formula, system, theory, remark, "Mo 3d5/2 binding energy (referenced to the Fermi level, calibrated to one measured line) [eV]", Mo 3d5/2 binding energy shift relative to the substrate peak [eV]
bare Mo(110), "surface Mo atom (bonded to 10 Mo, and to C of the adsorbate; 0.2 Å above the adsorbate-free surface's top heavy atom) beside reacted thiophene (rearranged), coverage 0.89 per nm²", PBEsol ΔSCF on r2SCAN+rVV10 geometries, "its lab check passed, but had no case like this; other products may be lower", 227.84, -0.06